DFT results

Q: What does optB88-vdW give for F substituting for O (next to 1 Ti and 1 W) in TiWO5 (Pmn21) (10% F)?
A: The density of states within about 0.4 eV of the Fermi level is 0.228 states/eV per atom.

Task: estimate the PBE result for a P substitutional on O (next to 2 Nb) in ZrNbO4 (P-4m2) (substituted fraction x = 1/16).
Answer: density of states within about 0.4 eV of the Fermi level 0.279 states/eV per atom

Task: estimate the r2SCAN+rVV10 result for a Sn substitutional on In in Zr2InC MAX phase (P6_3/mmc) (substituted fraction x = 1/8).
Answer: density of states within about 0.4 eV of the Fermi level 0.278 states/eV per atom

Q: What does PBE+D3(BJ) give for NbMoS4 (C2/m) (remark: doubtful)?
A: The density of states within about 0.4 eV of the Fermi level is 0.448 states/eV per atom.

Task: estimate the r2SCAN result for HfZr3N4 (P-6m2).
Answer: density of states within about 0.4 eV of the Fermi level 0.254 states/eV per atom

Q: What does r2SCAN+rVV10 give for HfTi2N3 (P2/m)?
A: The density of states within about 0.4 eV of the Fermi level is 0.389 states/eV per atom.

Q: What does PBEsol give for SnGe (I-4m2) ((001) biaxial strain, ε∥ = +1.5%)?
A: The density of states within about 0.4 eV of the Fermi level is 0.080 states/eV per atom.

Q: What does PBE+D3 give for lanthanum dodecaboride (Fm-3m)?
A: The density of states within about 0.4 eV of the Fermi level is 0.082 states/eV per atom.

Task: estimate the LDA result for a neutral Ge interstitial in Sn3CGe2 (P3m1) (24-atom cell).
Answer: density of states within about 0.4 eV of the Fermi level 0.279 states/eV per atom

Task: estimate the r2SCAN result for a Te substitutional on P in SrCuP (P6_3/mmc) (substituted fraction x = 1/8) (remark: doubtful).
Answer: density of states within about 0.4 eV of the Fermi level 0.203 states/eV per atom

Task: estimate the LAK result for a C substitutional on B in YRu3B2 (P6/mmm) (with 25% carbon).
Answer: density of states within about 0.4 eV of the Fermi level 0.598 states/eV per atom

Q: What does PBE give for Ga substituting for Si (next to 4 Ir and 6 Si) in CoIr2Si6 (P-3m1) (1 in 24)?
A: The density of states within about 0.4 eV of the Fermi level is 0.363 states/eV per atom.